Computed values

Compound; Symmetry; System; Method; Remark; Result
electron-induced dipolar dissociation of gaseous GeFI2 into F⁻ and GeI2⁺; -; -; PBE0-D3(BJ)//ωB97X-D3(BJ); not checked against measurements; thermochemical threshold at 0 K 9.04 eV
Al replacing Ga, plus added H, near the interface of an amorphous HfO2 layer on amorphous InGa3Zn2O8; -; 3.0 Å from interface 1 on the amorphous InGa3Zn2O8 side; HSE; one site in one model; M_tot (spin) for charge state +1 0.00 Bohr magnetons
breaking of the B-O bond of [BF(OH)2-OH]⁻ with HF as the aqueous etchant; -; dissociative reaction path, 1 M etchant, 3 added explicit waters; ωB97M-V/C-PCM//B3LYP-D4; this method missed its lab check; "Gibbs free energy of association of the separated reactants into the reactant complex at 25 °C -11.0 kJ/mol; Gibbs energy of the first transition state relative to the separated reactants (B-O breaks, 25 °C) 15.2 kJ/mol; Gibbs free energy of the intermediate (bond cleaved, nothing in its place) relative to the separated reactants at 25 °C -18.6 kJ/mol; G(TS2) − ΣG(isolated reactants) for the B–F bond-forming step at 25 °C 13.0 kJ/mol; G(product complex) − G(separated reactants) at 25 °C -33.3 kJ/mol"
P_Cu defect 2.5 Å below the Cu(110) surface; -; -; r²SCAN+rVV10 on rescaled rev-vdW-DF2 geometries; the same calculation in rev-vdW-DF2 missed its lab check on pure metals; "substitutional incorporation energy (P source: gaseous PH3 minus 3/2 H2, Cu sink: crystalline Cu) 0.01 eV; segregation energy E_seg with respect to the same type of site at a depth of 3.7 Å (negative if this site is favoured) 0.02 eV"
a-SiO2 (4.1 OH/nm²); -; "reaction [C2H3O2]* + Hf(OtBu)4 → OtBu* + [C2H3O2]Hf(OtBu)3 (Hf(OtBu)4 = tetrakis(tert-butoxo)hafnium) at a full inhibitor layer of acetic acid (bound by AcOH + OH* → C2H3O2* + H2O; 3.4 per nm²), less one molecule per cell,, cell footprint 1.45 nm², gas pressure set to 10 Pa"; transition-state theory on HSE06-D3(BJ)//r²SCAN+rVV10; "not checked against measurements; one patch of a glass that a learned potential made; the slab has a lower form; with estimated vibrations"; log10[k(250 °C)/s⁻¹] for the adsorbed precursor state reacting 1.2
H at an interstitial site in a-InGaZnO4; -; -; DD-PBE0; "a learned potential made the glass; not checked against measurements; some of its traps are shallow in r2SCAN, and may ionise in a larger cell"; std. dev. across sites of the relative energy of OH with two neighboring trapped electrons vs. the hydride (charge -1) 0.46 eV
Si(100)(2×1)-H, one H atop each dimer atom; -; "etch step H2O2(g) → H2O (near the surface, with no covalent bond to it) + O (on the site's own Si and its neighbour Si), with the surface's Si-Si parted (the first reaction of H2O2 near the Si-Si back bond of (*O)(*Si)(*SiH)SiH; O inserted in one of its back bonds), 1.18 nm² supercell"; transition-state theory on HSE06-D3(BJ)//r²SCAN+rVV10 with a ωB97M-V cluster correction; "r2SCAN+rVV10 missed its lab check on barriers; another bond may react more easily"; "log10(rate/s⁻¹) per free site, from the gas at 1 Torr and 25 °C -12.0; log10(rate/s⁻¹) per free site, from the gas at 1 Torr and 250 °C -5.9; log10(rate/s⁻¹) per free site, from the gas at 1 Torr and 600 °C -2.4; log10 of the rate constant (s⁻¹) from the adsorbed state at 25 °C -6.5; log10 of the rate constant (s⁻¹) from the adsorbed state at 250 °C 1.6; log10 of the rate constant (s⁻¹) from the adsorbed state at 600 °C 5.9"
Hf0.5Zr0.5O2 (polar orthorhombic Pca2₁) doped with Cd on 3.12% of the cation sublattice and charge-balanced by vacancies on 1.56% of O sites; -; mechanically free, single SQS configuration Zr16Hf15CdO63, uniform polarization flip, spacer layers turn polar and polar layers turn into spacers; r²SCAN; "the same calculation in r2SCAN+rVV10 missed its lab check; another path to the same state is lower; real films switch at far lower fields"; "intrinsic coercive field from the maximum slope of the switching path, forward 14.0 MV/cm; intrinsic switching field from the maximum slope of the energy path, backward 13.4 MV/cm"
conversion of AlBr* + H* to Al* + HBr* over the molybdenum (321) surface; -; -; r²SCAN+rVV10//rev-vdW-DF2; "the same calculation in rev-vdW-DF2 missed its lab check; only an estimate, as no saddle converged"; activation barrier with respect to the separately adsorbed reactants 2.54 eV
rs-GaN with 50 cation% Sc; -; fully relaxed Ga24Sc24N48 supercell, one special quasi-random structure; r²SCAN+rVV10; this method missed its lab check; E − Ewz 142.0 meV per formula unit
monoclinic HfO2; P21/c, #14; In–F defect pair (In(Hf)–F(O)), defect charge 0, O site with CN = 3, host d(O–Hf) = 2.04–2.14 Å; r²SCAN; such values missed their lab check; "ΔEB(O 1s) w.r.t. perfect bulk (initial-state approx., 1 atom, 3.3 Å from defect center) -0.05 eV; ΔEB(O 1s) w.r.t. perfect bulk (initial-state approx., 1 atom, 3.6 Å from defect center) 0.06 eV; O 1s binding-energy shift from the defect-free crystal in the initial-state approximation (average of 2 atoms 3.7 Å from the defect center) 0.04 eV; ΔEB(O 1s) w.r.t. perfect bulk (initial-state approx., 1 atom, 3.8 Å from defect center) 0.06 eV; ΔEB(O 1s) w.r.t. perfect bulk (initial-state approx., 1 atom, 4.1 Å from defect center) 0.12 eV; ΔEB(O 1s) w.r.t. perfect bulk (initial-state approx., 1 atom, 4.6 Å from defect center) 0.14 eV"
HCl on an amorphous Ta2O5 film surface with [OH] = 4.7 nm⁻²; -; coverage 0.79 per nm², reacted: split into Cl (on Ta) and H (on O), 1 Cl-H bond opened; RPBE-D3//r²SCAN+rVV10; "not checked against measurements; one small patch, and a learned potential made the glass; the surface is metastable, as it has a lower form; other products may be lower"; E_ads for reactive adsorption from the gas phase (negative if exothermic) -1.26 eV
Si(GeH3)3-H + H2O2 reaction (aqueous Si-H oxidation, cluster model of SiGe); -; 3 more waters included explicitly, 1 mol dm⁻³ etchant, oxidation proceeds stepwise; ωB97M-V/SMD//B3LYP-D4; this method missed its lab check; "ΔE_elec of the reactant complex vs. separated reactants -24.7 kJ/mol; TS1 electronic energy relative to infinitely separated reactants (Si-O bond forming, 2 H transfers) 57.3 kJ/mol; Eel(adduct intermediate) − Eel(separated reactants) 55.7 kJ/mol; electronic energy of the second transition state relative to the separated reactants (H-O forms, Si-H breaks and O-O breaks) 99.5 kJ/mol; ΔE_elec of the product complex vs. separated reactants -442.7 kJ/mol"
self-trapped holes (a peroxide at charge +2) in amorphous In2O3; -; on atoms within a few Å of an O site at the top of the valence band, originally bonded to In at 2.09 Å, In at 2.15 Å, In at 2.25 Å, Fermi level at the conduction band minimum, against the perfect film; HSE06 (relaxed in HSE06); "a learned potential made the glass; not checked against measurements, and a related check on crystals missed; one site in one model; includes a lasting rearrangement of the glass"; defect formation energy E^f[X^q] for q = +1 1.38 eV
TiN(111), with a full layer of O in the places of the next N, and H on one O in three; -; "N atom (in C5H9N2, which has no bond to the surface; bonded to 3 C; one of 2 alike) of reacted 1,3-dimethylimidazol-2-ylidene (turned into C5H9N2 (with H from the slab, with no bond to the surface)), coverage 1.08 per nm²"; r²SCAN ΔSCF on r²SCAN+rVV10 geometries; "not checked against measurements; an idealized termination; other products may be lower; the hole is probably overscreened in this small cell; a charge-transfer final state, so the main line may lie higher"; "core-level N 1s binding-energy shift (relative to N bonded to 3 C in gaseous IMe, after adding the adsorbate-free surface's work function) -0.33 eV; final-state (screening) part of the N 1s shift (relative to N bonded to 3 C in gaseous IMe, after adding the adsorbate-free surface's work function) -3.00 eV"
monoclinic (P21/c) Hf0.5Zr0.5O2 with Y on 3.12% of the cation sites, Ga on 3.12% of the cation sites and compensating vacancies on 1.56% of the O sites; -; stress-free, one quasi-random Hf15Zr15YGaO63 cell; r²SCAN+rVV10; not checked against measurements; mean optical dielectric constant 4.66
an extra Ru atom in amorphous Al2SiO5; -; charge +1, mean over cells; r²SCAN; a learned potential made the glass; "Q_Bader(Ru) at the saddle point of the migration path 0.65 e; M_tot at the migration TS 3 Bohr magnetons; NN distance of Ru (migration transition state, TS) 2.05 Å; host strain energy at the saddle point of the hop 1.38 eV"
reaction Ru(chd)(CO)2* → Ru(CO)2* + chd* on Ru(0001); -; chd: 1,3-cyclohexadiene; rev-vdW-DF2; "DFT didn't follow the whole path; the saddle is mainly another motion than the bond's breaking"; "Ru-C bond length in the transition state (breaking bond) 2.59 Å; magnitude of the TS imaginary frequency with the slab atoms held fixed 96 cm⁻¹; net adsorbate charge at the transition state from Bader analysis -0.71 e; ZPVE correction to the forward barrier height -0.11 eV"
non-crystalline In–Ga–Zn oxide with [In]:[Ga]:[Zn] = 5:1:3; -; "In atom (bonded to 5 O; 3.92 Å from the defect) at an O vacancy (charge 0; the missing O was bonded to 3 In and 1 Zn; nearest metals In at 1.7 Å, In at 1.8 Å, In at 2.7 Å, Zn at 2.7 Å and In at 3.6 Å)"; r²SCAN; "such values missed their lab check, which had only other elements; a learned potential made the glass"; "quadrupole coupling constant C_Q of ¹¹⁵In -122 MHz; quadrupole asymmetry parameter η 0.87"
the gas-phase dissociation SiCl2(SMe2) → SiCl(SMe2) + Cl; -; -; CCSD(T)//ωB97X-D3(BJ); not checked against measurements; bond strength (BDE, 0 K) 4.25 eV
4H-SiC(000-1) with single-bilayer steps and hydrogen passivation everywhere but the reaction site; -; reaction SiH4(g) → SiH3* + H* (dissociative adsorption) at two neighbouring atoms of a step's edge (bare Si and bare Si), 2.62 nm² supercell; r²SCAN+rVV10; -; "Si-Si bond length of the newly formed bond in the product 2.38 Å; new H-Si bond length in the product 1.49 Å"
non-crystalline In–Ga–Zn oxide with [In]:[Ga]:[Zn] = 3:1:2; -; "O atom (bonded to 3 In and 1 Zn; 3.88 Å from the defect) at an O vacancy holding one H (charge -1; as H on metal; the missing O was bonded to 2 In and 1 Ga; nearest metals Ga at 1.8 Å, In at 2.2 Å, In at 2.4 Å, Ga at 3.4 Å and Zn at 3.5 Å)"; LAK on r²SCAN geometries; "such values missed their lab check; a learned potential made the glass; it may ionize in a larger cell; metals trap two of the electrons, and in HSE06 such forms are almost never as stable as charge +1"; NQCC C_Q for ¹⁷O -1.44 MHz
CrB-type NbB; -; r²SCAN meta-GGA geometry, axes labelled b, a, c from longest to shortest; GGA-PBEsol; -; "ρλ along the a axis at constant λ 18.7 ×10⁻¹⁶ Ω m²; ρ₀λ product along b (constant mean free path approximation) 12.8 ×10⁻¹⁶ Ω m²; ρλ along the c axis at constant λ 12.4 ×10⁻¹⁶ Ω m²; ρλ product (constant mean free path, from the direction-averaged conductivity) 14.1 ×10⁻¹⁶ Ω m²"
La4Pb3; I-43d, #220; structure optimized with r2SCAN; LAK; "its Fermi surface is small, so slight doping could change this greatly; it has a gap, or nearly one, in some functional, so may be no metal"; ρ₀λ figure of merit in the constant-mean-free-path approximation 547 ×10⁻¹⁶ Ω m²
gaseous InI3 in the saturated vapor over solid In2I6; -; molecular crystal, space group P21/c, 2 formula units per primitive cell, hypothetical packing copied from the Ga analogue; rev-vdW-DF2; "this method missed its lab check on differences between like compounds; melting and decomposition are ignored; the real compound may be bridged, and far less volatile; this functional's sublimation energies depend on the pseudopotentials"; vapour-phase mole fraction at the temperature where the vapour pressure reaches 1 Torr 0.58
amorphous Si3N4 with 4.3×10¹⁴ cm⁻² NH2 and 4.3×10¹⁴ cm⁻² NH; -; "Hf(NO3)4 adsorbed on a full inhibitor layer of acetic acid (bound by AcOH + NH2* → C2H3O2* + NH3; 4.3 per nm²), surface cell area 1.16 nm²"; r²SCAN+rVV10; "one patch of a glass that a learned potential made; the slab has a lower form"; "d(Hf_mol···O_inh), shortest 2.18 Å; Hf height of the precursor above the pristine layer's top heavy atom 1.4 Å; net Bader charge of the adsorbed molecule -0.12 e"
pseudomorphic Ti on Re(0001); -; 3 monolayers; r²SCAN+rVV10; -; "workfunction 4.32 eV; minimum first-layer–substrate Re distance 2.68 Å; unsigned Hirshfeld spin moment per atom in the outermost layer 1.18 Bohr magnetons; surface d-band center vs. EF, top layer 1.30 eV"
reaction Al(C2H5)2* + TiI4* → Al(C2H5)2I* + TiI3* on the Al-terminated Al3Ti(110) surface; -; -; rev-vdW-DF2; "this method missed its lab check; the saddle is only one stage's, and another may be higher; DFT didn't follow the whole path"; activation barrier with respect to the separately adsorbed reactants 0.21 eV
rutile MgF2; P42/mnm; As on Mg's site; DD-RSH-CAM; this charge state isn't settled; "closest arsenic–fluorine distance, charge state -1 2.13 Å; arsenic displacement from the lattice site in the -1 charge state 0.01 Å; closest arsenic–fluorine distance, charge state -2 1.91 Å; arsenic displacement from the lattice site in the -2 charge state 1.11 Å; closest arsenic–fluorine distance, charge state -3 1.93 Å; arsenic displacement from the lattice site in the -3 charge state 1.30 Å"
reaction 1/2 [IrCl3]2(g) + 3/2 H2(g) → Ir(s) + 3 HCl(g); -; -; ωB97M(2) with measured sublimation enthalpies; the same calculation in ωB97M-V missed its lab check; enthalpy change of the reaction at 298 K -1.93 eV
rutile TiO2; P42/mnm; F on O's site, charge +1, atom: O with 3 Ti at 1.82 to 2.02 Å, 3.9 Å from the defect; PBEsol ΔSCF on r²SCAN geometries; such values missed their lab check; O 1s binding energy shift with respect to the pristine bulk 0.29 eV
ZB GaAs; -; Ga-site P, charge state +2; r²SCAN; -; isotropic on-site force constant of P 10.9 eV/Å²